HfO₂:Si (Pca2₁, Si on 6.25% of cation sites), (111)-oriented film, ε = +2% (biaxial), one Hf₃₀Si₂O₆₄ special quasirandom structure, monodomain, x1 along the long cell axis, x3 along P referenced to fluorite / LDA (remark: not checked against measurements) / piezoelectric coefficient e33 -2.29 C m⁻² / piezoelectric coefficient e31 -3.24 C m⁻² / piezoelectric coefficient e32 -2.02 C m⁻² / piezoelectric coefficient e15 -0.71 C m⁻² / piezoelectric coefficient e24 0.88 C m⁻²
hexagonal titanium diboride (No. 191), Ru_{B} center / optB86b-vdW on r2SCAN geometries (remark: not checked against measurements; may not be converged with the cell's size) / solution energy of Ru relative to bulk Ru and bulk B 7.34 eV
clean ruthenium (0001) surface, reaction Hf(OtBu)4 → C16H35HfO4* + H* (by C-H scission; Hf(OtBu)4 = tetrakis(tert-butoxo)hafnium) at a full inhibitor layer of trimethoxy(propyl)silane (bound by Si(nPr)(OMe)3 → SiC6H15O3* + ½ H2; 1.9 per nm²), less one molecule per cell,, 1.57 nm² surface unit cell, gas-phase pressure of 10 Pa / transition-state theory on r2SCAN+rVV10 (remark: not checked against measurements; with estimated vibrations) / Arrhenius activation energy of the reaction from the adsorbed state at 250 °C 0.43 eV / log10 of the forward prefactor in s⁻¹ at 250 °C, with the adsorbed state as the initial state 11.4 / log10[k(250 °C)/s⁻¹] for the adsorbed precursor state reacting 7.2 / common logarithm of the rate coefficient for the reverse process (per second) at 250 °C 3.1 / log10 of the reactive uptake coefficient at 250 °C -2.5
silicon dangling bond back-bonded to three carbon atoms near the interface of SiO₂ with the (11̄00) face of 4H-SiC, 0.4 Å on the 4H-SiC side of interface 2 / HSE06 (remark: one site in one model; a nearby site is lower; a lower state of another sort isn't counted; this method failed its lab check) / thermodynamic transition level ε(+1/0) relative to the 4H-SiC valence band maximum 2.41 eV / +1/0 transition level below the CBM of 4H-SiC 0.73 eV / (+1/0) charge transition level above the a-SiO₂ VBM 4.91 eV / E_CBM(a-SiO₂) − ε(+1/0) 2.57 eV / thermodynamic transition level ε(0/-1) relative to the 4H-SiC valence band maximum 2.87 eV / 0/-1 transition level below the CBM of 4H-SiC 0.27 eV
undoped tetragonal ZrO₂ (P42/nmc) with charge-uncompensated vacancies on 6.25% of O sites, fully relaxed Zr₃₂O₆₀ supercell / r2SCAN+rVV10 (remark: this method missed its lab check) / relative energy with respect to the ferroelectric Pca2_1 phase 4.0 meV per formula unit
gas-phase dissociative electron attachment e⁻ + ZnEt2(NMe3) → ZnEt(NMe3)⁻ (as loosely held pieces) + C2H5 / PBE0-D3(BJ)//ωB97X-D3(BJ) (remark: not checked against measurements) / E_th (thermochemical, 0 K) 2.21 eV
the reaction cyclo[CH2CH2CH2CH2CH]* → cyclo[CH2CH2CH2CHCH]* + H* on Mo(321) / harmonic transition-state theory on r2SCAN+rVV10//rev-vdW-DF2 (remark: the same calculation in rev-vdW-DF2 missed its lab check on barriers) / log10(k_f/s⁻¹) at 200 °C 12.4 / log10(k_f/s⁻¹) at 300 °C 12.5 / log10(k_f/s⁻¹) at 400 °C 12.6 / log10 of the reverse rate constant in s⁻¹ at 300 °C, per site at unit coverages 7.0
tetragonal (P42/nmc) Hf0.5Zr0.5O2 with Mg on 3.12% of the cation sites and compensating vacancies on 1.56% of the O sites, clamped to the polar phase's (001) plane at 0% biaxial strain, in its own lowest orientation, one quasi-random Zr16Hf15MgO63 cell / LDA (remark: not checked against measurements) / min(a_pc, b_pc, c_pc) 4.996 Å / middle pseudocubic lattice parameter 5.009 Å / pseudocubic long-axis length 5.188 Å
organosilicate glass (SiCOH) with two methyl groups to three Si (modelled as Si27C18O45H54), one HCl molecule, at one cell's bottleneck, centred 1.39 Å from the nearest atom of the undisturbed glass, closest contact H to O 1.99 Å, at the transition state / r2SCAN+rVV10 (remark: the glass is a bond-switching model) / QTAIM charge of the molecule -0.01 e / length of the intramolecular bond (r_intra) 1.300 Å / maximum atomic displacement of the glass 2.07 Å / strain energy E_strain of the host glass 0.69 eV / strain energy not recovered on removing the gas 0.15 eV
Si dangling-bond defect of the N_2O≡Si type near the interface of Si₄O₅N₂ on Si(001), 4.1 Å into the amorphous Si4O5N2 from interface 1, total charge 0, reaction: Si-F + H2O → Si-OH + HF / r2SCAN (remark: one path at one site in one model; an end point may not be fully relaxed; not checked against measurements) / forward reaction barrier 1.73 eV
a 2-atom Ta cluster on bare β-Mo2N(001) / PBEsol (remark: the same calculation in r2SCAN+rVV10 missed its lab check; reactions weren't searched for, so a lower one may exist) / energy difference E(surface bonds broken) − E(lowest intact form) -0.28 eV
amorphous SiO2 with 4.1 OH per nm², Si2Cl6 adsorbed on a full inhibitor layer of (dimethylamino)trimethylsilane (bound by SiMe3(NMe2) + H* → SiC3H9* + C2H7N; 2.8 per nm²), 1.45 nm² cell, gas at 10 Pa / transition-state theory on HSE06-D3(BJ)//r2SCAN+rVV10 (remark: not checked against measurements; one patch of a glass that a learned potential made; the slab has a lower form; with estimated vibrations) / log₁₀ of the equilibrium fractional surface coverage of the undissociated molecule at 400 °C, reactions excluded -9.1
low-density amorphous InGaZnO₄ (4.75 g/cm³), O atom (bonded to 2 In and 1 Zn at 1.89 to 2.10 Å), quenched sample no. 2, free of defects / r2SCAN (remark: such values missed their lab check; a learned potential made the glass) / ¹⁷O quadrupole coupling C_Q (eQV_zz/h) 2.97 MHz / η_Q 0.62
gas-phase reaction GeH3(OSiMe3) → GeH2 + SiMe3(OH) / transition-state theory on r2SCAN-D4//PBE0-D3(BJ) (remark: not checked against measurements) / decadic logarithm of k∞ in s⁻¹ at a temperature of 200 °C -12.2 / decadic logarithm of k∞ in s⁻¹ at a temperature of 300 °C -7.8 / decadic logarithm of k∞ in s⁻¹ at a temperature of 400 °C -4.6
4H-SiC (P63mc), B on Si's site next to a vacancy of Si, on the hexagonal site of Si and the hexagonal site of Si, net spin 2 μB at charge -1 and 3 μB at charge -2, in a metastable form at charge -1 / DD-r2SCAN (remark: may be a broken-symmetry spin state; the spin is unsure; the pair isn't bound at some charges; such values missed their lab check) / emission bandwidth at 0 K for electron capture by a center of charge -1 0.32 eV / emission FWHM at 0 K for hole capture in charge state -2 0.32 eV
delta′-niobium(III) nitride (No. 194), r2SCAN-optimized geometry / PBEsol + Boltzmann transport with a constant mean free path (remark: not checked against measurements) / [ρ(B) − ρ(0)]/ρ(0) (orbital, B ⊥ J, mean of three axes, Bλ = 100 T nm) 0.29 % / [ρ(B) − ρ(0)]/ρ(0) (orbital, B ⊥ J, mean of three axes, Bλ = 1000 T nm) 19 % / orbital LMR at B × MFP = 100 T nm (mean of three axes) 0.021 % / orbital LMR at B × MFP = 1000 T nm (mean of three axes) 0.92 %
hydrogen interstitial (H_i) in a-In-Ga-Zn-O with In:Ga:Zn = 2:2:1, S5 (168-atom structural model) / r2SCAN (remark: a learned potential made the glass; not checked against measurements; the RPA puts such levels lower in energy; the trap may ionise in a larger cell) / (+1/-1) charge transition level below the conduction band minimum, between the most stable site of each charge state -0.84 eV
cubic boron nitride, Bᵢ center, charge 0, spin 1/2, about C2v symmetry, nucleus: B with 4 N at 1.43 to 1.60 Å, 1.43 Å from the atom with the most spin, mean of 2 alike / r2SCAN on HSE06 geometries (remark: in a test radical the isotropic part was over 25% off the all-electron value) / ¹¹B Fermi contact term A_iso -15.4 MHz / axial part b of the boron-11 hyperfine tensor (where A∥ = a + 2b) 2.28 MHz
α-As2Te3 (C2/m), Sb on Te's site, on the 4i site with 3 As neighbours at a mean 2.82 Å, with the pure elements as reservoirs / r2SCAN+rVV10 with HSE06 band edges (remark: not checked against measurements) / defect formation energy with E_F halfway between the VBM and CBM 0.47 eV / favoured charge state with the Fermi energy at the middle of the band gap -1 e
an adlayer of atomic I on Si-terminated hexagonal MoSi2(10-11), 1.07 nm² cell / rev-vdW-DF2 (remark: not checked against measurements; the surface itself rearranges) / mean energy of formation per adsorbate from I2(g) at 0.9 per nm² -1.57 eV / mean energy of formation per adsorbate from I2(g) at 1.9 per nm² -1.47 eV / mean energy of formation per adsorbate from I2(g) at 2.8 per nm² -1.40 eV / mean energy of formation per adsorbate from I2(g) at 3.7 per nm² -1.38 eV / mean energy of formation per adsorbate from I2(g) at 4.7 per nm² -1.33 eV / mean energy of formation per adsorbate from I2(g) at 6.6 per nm² -1.22 eV
delta-YH2 (Fm-3m), r2SCAN structure / LAK + Boltzmann transport with a constant relaxation time (remark: the same calculation in r2SCAN missed its lab check on Hall coefficients for a constant mean free path) / ordinary R_H (295 K, B → 0) -0.041 ×10⁻¹⁰ m³/C
clean tungsten (110) surface, reaction nPrCOOH → C4H7O* + O* + H* (in which further bonds part too; nPrCOOH = butanoic acid), simulation cell cross-section 1.13 nm² / RPBE//r2SCAN+rVV10 (remark: not checked against measurements; other bonds change too) / reaction energy before product desorption, relative to the separated reactants, with the surface annealed -3.06 eV
gaseous Pt(CO)2(OH2), name: aquadicarbonylplatinum / ωB97M-V without VV10//ωB97X-D3(BJ) / total dipole moment 3.97 D
gas-phase reaction e + HfOBr → HfBr + O⁺ + 2e / PBE0-D3(BJ)//ωB97X-D3(BJ) (remark: not checked against measurements) / E_th (thermochemical, 0 K) 21.42 eV
gaseous CuI, name: copper monoiodide / B2GP-PLYP-D3(BJ)//ωB97X-D3(BJ) (remark: includes a large, rough spin-orbit shift) / vertical ionization potential 8.80 eV
the gas-phase reaction InH2(NiPr2) → InH2 + NiPr2 / a collision-limit estimate on CCSD(T)//PBE0-D3(BJ) (remark: not checked against measurements) / log10 of an upper bound on the high-pressure rate constant in s⁻¹ at 200 °C -10.9 / log10 of an upper bound on the high-pressure rate constant in s⁻¹ at 300 °C -5.7 / log10 of an upper bound on the high-pressure rate constant in s⁻¹ at 400 °C -2.1
gas-phase dissociation GaMe(SiMe3) → Ga(SiMe3) + CH3 / r2SCAN-D4//ωB97X-D3(BJ) (remark: not checked against measurements) / D_0 1.87 eV
the gas-phase reaction BCl2(hfac) → BCl2 + hfac, hfac: hexafluoroacetylacetonato / PBE0-D3(BJ) (remark: not checked against measurements) / DH_298 (bond dissociation enthalpy) 526.3 kJ/mol / reaction entropy at a temperature of 298 K and a pressure of 1 bar 220 J/(mol K)
bare TiN(100), reaction OctPO3H2 → C8H18O3P* + H* (by O-H scission, with the H going to the surface's N; OctPO3H2 = octylphosphonic acid), 1.78 nm² cell, gas at 10 Pa / transition-state theory on r2SCAN+rVV10 (remark: this method missed its lab check on sticking probabilities; crowded by its periodic images; no saddle was found; the adsorbed molecule has all but reacted) / log10 of the forward rate per site in s⁻¹ at 250 °C, ignoring the reverse reaction 4.2
O atom loss from gaseous FeOBr₂ to form FeBr₂ / PBE0-D3(BJ)//ωB97X-D3(BJ) (remark: not checked against measurements) / D_0 2.20 eV
orthorhombic nickel monosilicide (No. 62), Na diffusion via vacancies, replacing silicon, paired with a silicon vacancy, b the shortest and c the longest axis / r2SCAN / Bader charge on Na in the most stable configuration 0.76 e / μ(Na) in the lowest-energy state 0.0 Bohr magnetons / defect-induced volume change upon relaxation, lowest-energy state -1.2 Å³ / shortest Na-Ni distance in the lowest-energy state 2.48 Å / shortest Na-Si distance in the lowest-energy state 2.72 Å
interstitial O in amorphous In-Zn oxide (In:Zn = 2:1), at a site where it rests at charge 0 as a peroxide ion, with O bonded to In at 2.20 Å, In at 2.26 Å, and O bonded to In at 2.18 Å, In at 2.26 Å, In at 2.31 Å / HSE06 (relaxed in HSE06) (remark: a learned potential made the glass; not checked against measurements, and a related check on crystals missed; one site in one model; the glass itself moved as HSE06 relaxed it) / (1-/0) thermodynamic transition level below the conduction band edge 0.25 eV / (1-/0) thermodynamic transition level above the valence band edge 1.69 eV